Simulation summary

rev-vdW-DF2 predicts that the reaction SiH2I2* → SiH2I* + I* on Si-terminated PtSi(011) (axes b < a < c) precovered with 6.3 I per nm² (1.58 nm² cell) (remark: this method missed its lab check on clean surfaces' barriers; the barrier may be too high, as the path starts above the reactants' lowest state; the layer rearranges into a higher form than its reference, and a lower one may exist; it binds differently on the clean surface) has an energy of the transition state less that on the clean surface, both relative to the gas of 1.65 eV.